{"compound": "Sc5InN6", "space_group": "P-3m1, no. 164", "system": "neutral scandium vacancy (VSc) (site 3 of 3), pure-element reservoirs, 48-atom supercell", "method": "PET-OMat-S (machine-learned potential)", "E_f [eV]": 9.11}
{"compound": "Nb4CN3", "space_group": "P-3m1", "system": "neutral C vacancy, 32-atom cell, from the pure elements", "method": "PET-OMat-S (machine-learned potential)", "E_f [eV]": 1.03}